Crystal; System; Method; Remark; Mean Born effective charge Z*aa of O [e]; Mean Born charge of oxygen in the b direction [e]; Average Born effective charge of O along the c axis [e]; Mean Born effective charge Z*aa of H [e]; Mean Born charge of hydrogen in the b direction [e]; Average Born effective charge of H along the c axis [e]
rutile TiO₂ with 1 Ti replaced by Ca and 2 interstitial hydrogen in a supercell of 16 formula units; energetically most favorable arrangement found, stress-free (P1), referred to the ideal rutile cell with a ≤ b; PBEsol on r²SCAN+rVV10 geometries; "not checked against measurements; the rutile cell can't hold a distortion that may lower it"; -2.87; -2.89; -3.44; 0.80; 0.51; 0.42